crystal  system  method  remark  result
step Mo(acac)3* → Mo(acac)2* + acac* on the (110) face of molybdenum precovered by 4.6 CH₃ adsorbates per nm²  1.75 nm² cell, acac: acetylacetonate  optB88-vdW//rev-vdW-DF2  the same calculation in rev-vdW-DF2 missed its lab check on clean surfaces' barriers; it binds differently on the clean surface  change in transition-state energy from the clean surface, with both energies relative to the gas 3.54 eV
non-crystalline InGaZnO₄ formed by cooling at 270 kelvin per picosecond  In atom (neighbours O at 2.03, 2.18, 2.19, 2.20, 2.23 and 2.28 Å; nearest metal Ga at 3.11 Å; 4.41 Å from the defect) at an O vacancy with one H 3.7 Å away (charge 0; as H on metal; the missing O was bonded to 2 In and 1 Ga; the metals nearest to the vacant site are In at 2.0 Å, Zn at 2.2 Å, Zn at 2.6 Å, Zn at 2.7 Å and Ga at 2.9 Å)  HSE06 on r²SCAN geometries  not checked against measurements; a learned potential made the glass; it may ionize in a larger cell; this method's Ga and In couplings were 30 to 70% too small in two measured radicals; the isotropic part lacks core polarization  a_iso(¹¹⁵In) 105 MHz; ¹¹⁵In A-tensor principal value (smallest by absolute value) 102 MHz; principal value of A(¹¹⁵In) with the second-largest magnitude 102 MHz; largest-magnitude principal value of the ¹¹⁵In hyperfine tensor 111 MHz
amorphous mixed oxide of indium, gallium and zinc in the atomic proportions 3:2:1  O atom (bonded to 3 In and 1 Ga; 2.40 Å from the defect) at an O vacancy (charge 0; the missing O was bonded to 2 In, 1 Ga and 1 Zn; nearest metals Ga at 1.5 Å, In at 2.1 Å, In at 2.6 Å, Zn at 2.9 Å and Zn at 3.0 Å)  LAK on r²SCAN geometries  such values missed their lab check; a learned potential made the glass  ¹⁷O quadrupolar coupling constant C_Q -2.13 MHz
a-In-Ga-O (cation ratio In:Ga = 1:2)  O atom (bonded to 2 In and 2 Ga; 3.03 Å from the defect) at an O vacancy (charge +2; the missing O was bonded to 2 Ga; nearest metals Ga at 1.9 Å, Ga at 2.7 Å, Ga at 2.8 Å, In at 2.8 Å and Ga at 3.1 Å)  HSE06 on r²SCAN geometries  such values missed their lab check; a learned potential made the glass  ¹⁷O quadrupolar coupling constant C_Q -3.65 MHz
amorphous In-Ga oxide (In:Ga = 1:1)  Ga atom (with a share of the trapped electrons; neighbours O at 1.90, 1.92 and 1.92 Å; nearest metal Ga at 3.08 Å; 1.56 Å from the defect) at an O vacancy with one H 2.6 Å away (charge -1; as H on metal; the missing O was bonded to 2 In and 1 Ga; the metals nearest to the vacant site are Ga at 1.6 Å, In at 1.9 Å, In at 2.0 Å, Ga at 3.6 Å and In at 3.7 Å)  r²SCAN ΔSCF  not checked against measurements; a learned potential made the glass; metals trap two of the electrons, and in HSE06 such forms are almost never as stable as charge +1; without the cell's charged background, about 0.2 eV higher per unit of positive charge  Ga 2p chemical shift in binding energy, referenced to the average of all Ga sites in the defect-free film -0.70 eV
near-interface Si dangling bond with two O and one Si back-bonds at SiO₂ on Si(111)  1.4 Å into the amorphous SiO2 from interface 1, total charge 0, reaction: Si• + HCl → Si-Cl + H  r²SCAN + harmonic transition-state theory  one path at one site in one model; the released atom ends up bonded, not free; more than one step, with one saddle converged; only H's modes are counted; no tunnelling; not checked against measurements  kH/kD for the reverse reaction at 125 °C 3.3; kH/kD for the reverse reaction at 400 °C 2.0
β-Si₃N₄(0001) covered with NH₂ (6.0 nm⁻²) and NH (6.0 nm⁻²)  band of the antisymmetric N-H stretch of weakly hydrogen-bonded NH2 bonded to Si (one mode per cell) at the reacting site after the step N-H* + RuCp2 → N-Ru(C5H5)* + CpH, cell area 1.5 nm²  rev-vdW-DF2  the product may have lower forms  average length of the bonds undergoing the stretching vibration 1.019 Å
cadmoselite (CdSe)  substitutional Pb impurity at the Cd site (PbCd)  hybrid DFT (HSE06)  spin-orbit coupling matters here, and is left out; a charge may not be stable  (2+/1+) thermodynamic transition level above the valence band edge 0.26 eV; (2+/1+) thermodynamic transition level below the conduction band edge 1.33 eV